Calculated properties

When monoclinic GeHf3Sn2N8 in #6 is calculated with PET-OMat-S+D3(BJ) (machine-learned potential) (remark: doubtful: the cell and its end members may not have kept one structure), the ΔH_mix relative to GeSn5N8 (Pm) and GeHf5N8 (Pm) is 21.26 meV per atom.

When GeHf4SnN8 in Pm is calculated with DFT (r2SCAN) (remark: doubtful: it includes the strain energy of another functional's geometry), the ΔH_mix relative to GeSn5N8 (Pm) and GeHf5N8 (Pm) is 4.082 meV per atom.